Calculated properties

Crystal; Space group; Functional; Enthalpy of formation [eV atom⁻¹]
Fe2Co2PtNi3; Pmm2; DFT-PBE; -0.1